DFT results

NbSiS$_{4}$ (space group P-3m1) by r2SCAN meta-GGA → magnetic moment 0.0 μB per atom
ZnAu$_{2}$O$_{4}$ (space group P2$_{1}$/c) by r2SCAN meta-GGA → magnetic moment 0.0 μB per atom
Ca$_{2}$AcHF$_{6}$ (space group Imm2) by DFT (PBEsol) → magnetic moment 0.0 μB per atom
NbPtAl$_{2}$ (space group Fm-3m) by DFT (PBE) → magnetic moment 0.3 μB per atom
CsCl$_{3}$ (space group Pnma) by r2SCAN+rVV10 → magnetic moment 0.0 μB per atom
Zr$_{8}$Nb$_{2}$Sb$_{7}$ (space group P-31m) by DFT (PBEsol) → magnetic moment 0.0 μB per atom
Na$_{3}$HO (space group R-3) by rev-vdW-DF2 → magnetic moment 0.0 μB per atom
NbSe2I2 (space group P-1) by r2SCAN+rVV10 → magnetic moment 0.0 μB per atom
BaZnSbP (space group Imm2) by r2SCAN meta-GGA → magnetic moment 0.0 μB per atom
K$_{3}$GaO$_{3}$ (space group C2/m) by r2SCAN meta-GGA → magnetic moment 0.0 μB per atom
CuFeS2 (space group I-42d) by HSE06 hybrid DFT → magnetic moment 0.0 μB per atom
LiNi2Ga3 (space group P-3m1) by r2SCAN meta-GGA → magnetic moment 0.0 μB per atom
NiCoTi2O6 (space group R3) by r2SCAN+U → magnetic moment 0.0 μB per atom
Li$_{2}$NiGa (space group F-43m) by DFT (PBEsol) → magnetic moment 0.0 μB per atom
ScZr3Ni2 (space group Fmm2) by DFT (PBEsol) → magnetic moment 0.0 μB per atom
technetium heptoxide (space group Pbca) by r2SCAN meta-GGA → magnetic moment 0.0 μB per atom
LiBi2SbO6 (space group P21/c) by r2SCAN meta-GGA → magnetic moment 0.0 μB per atom
Bi$_{2}$CdSe$_{3}$Br$_{2}$ (space group C2/m) by r2SCAN meta-GGA → magnetic moment 0.0 μB per atom
LiBe$_{2}$F$_{5}$ (space group P2$_{1}$) by r2SCAN meta-GGA → magnetic moment 0.0 μB per atom
Ti$_{2}$CdC (space group P6$_{3}$/mmc) by r2SCAN+rVV10 → magnetic moment 0.0 μB per atom
Ta$_{9}$O$_{21}$(PO$_{4}$) (space group P4/n) by r2SCAN meta-GGA → magnetic moment 0.0 μB per atom
CaNi2SiP (space group I4mm) by r2SCAN meta-GGA → magnetic moment 0.0 μB per atom
ordered Sr$_{0.5}$Ca$_{0.5}$SeS (space group C2) by HSE06+D3 → magnetic moment 0.0 μB per atom
CaPb$_{2}$Br$_{6}$ (space group P-62m) by r2SCAN+rVV10 → magnetic moment 0.0 μB per atom
Rb$_{2}$Na$_{2}$BaP$_{2}$ (space group R-3m) by r2SCAN+rVV10 → magnetic moment 0.0 μB per atom
ZnSe$_{2}$O$_{4}$ (space group P2$_{1}$/c) by r2SCAN+rVV10 → magnetic moment 0.0 μB per atom
Li$_{3}$Ba$_{2}$F$_{7}$ (space group P-42$_{1}$m) by r2SCAN meta-GGA → magnetic moment 0.0 μB per atom
ordered Sr$_{0.5}$Ca$_{0.5}$Tl$_{7}$ (space group P-6m2) by r2SCAN meta-GGA → magnetic moment 0.0 μB per atom
SrAuIn2 (space group Cmcm) by r2SCAN meta-GGA → magnetic moment 0.0 μB per atom
LaPd$_{2}$Pt (space group P4/mmm) by r2SCAN meta-GGA → magnetic moment 0.0 μB per atom
MgAlP$_{8}$ (space group P-1) by r2SCAN meta-GGA → magnetic moment 0.0 μB per atom
Cu3Au-type ZrPt$_{3}$ by r2SCAN meta-GGA → magnetic moment 0.0 μB per atom